Calculations on Ti3RuCoCu in I4/mmm (+1.5% biaxial strain in the (001) plane) with PET-OMat-S (machine-learned potential) yield an energy relative to the unstrained structure of 3.895 meV per atom and a mean in-plane stress σ_∥ (positive = tensile) of 2.910 GPa.
With PET-OMAD-S (machine-learned potential), we obtain for Rb4O8ICl3 in Imm2 (+2% uniaxial strain along [010], other dimensions held) an energy relative to the unstrained structure of 0.745 meV per atom and a uniaxial stress (tension positive) of 0.569 GPa.
With DFT (LDA), we obtain for GeSe2 in I-42d (-1% biaxial strain in the (110) plane) (remark: doubtful: it relaxed to a cell whose proportions differ from the given one's by over 8%) an energy relative to the unstrained structure of 0.813 meV per atom and a mean in-plane stress σ_∥ (positive = tensile) of -0.517 GPa.
With SevenNet-l3i5 (machine-learned potential), we obtain for WCrSi4C6 in P3m1, no. 156 (+2.4% (0001) biaxial strain) an energy relative to the unstrained structure of 14.05 meV per atom and a mean in-plane stress σ_∥ (positive = tensile) of 8.285 GPa.